Calculated properties

DFT-PBE run on PdTe2, (10-10) film, about 11 Å thick, with S for the outermost Te finished: work function = 5.2 eV
DFT-PBEsol run on WCoSi (space group Pnma), (100) surface, 12.0 Å film finished: work function = 4.9 eV
vdW-DF-cx run on BaSi, (100) film, about 7 Å thick, with Sr for the outermost Ba finished: work function = 2.5 eV
DFT (LDA) run on cubic TiS2 (space group Fd-3m), (001)-oriented surface, thickness t = 12.0 Å finished: work function = 6.1 eV
DFT-r2SCAN run on TiSe2, V_{Se}[0] in a sheet, supercell size: 36 atoms finished: work function = 5.3 eV
RPBE run on rock salt HfN, (001)-oriented surface, thickness t = 13.6 Å finished: work function = 1.8 eV; vs expt.: HfN (Fm-3m): work function = 3.7 eV
DFT (LDA) run on rhombohedral FeNiSi4 (space group R-3m), (11-20)-oriented surface, thickness t = 3.8 Å (remark: doubtful) finished: work function = 4.8 eV
DFT-PBEsol run on C54 TiSi2 (space group Fddd), (010)-oriented surface, thickness t = 4.1 Å finished: work function = 4.5 eV; vs expt.: TiSi2 (Fddd): work function = 3.95 eV
DFT-PBE run on rhombohedral ordered Ta0.5Nb0.5C (space group R-3m), (010)-oriented surface, thickness t = 7.9 Å finished: work function = 4.0 eV
DFT-PBEsol run on iridarsenite (IrAs2), (010)-oriented surface, thickness t = 9.1 Å finished: work function = 5.0 eV
DFT (LDA) run on tetragonal Zr2Si (space group I4/mcm), (101)-oriented surface, thickness t = 8.2 Å finished: work function = 3.6 eV
optB88-vdW run on TiSi2-type TiGe2, (001)-oriented surface, thickness t = 10.9 Å finished: work function = 4.1 eV